AgZnSc₄Mg₄ (Cmmm, No. 65)
functional: DFT (PBEsol)
remark: doubtful: it relaxed to a cell whose proportions differ from the given one's by over 8%
elastic Debye temperature: 299.0 K

ordered Li₀.₅Na₀.₅GaS₂ (I4̄, No. 82)
functional: DFT (PBEsol)
elastic Debye temperature: 274.7 K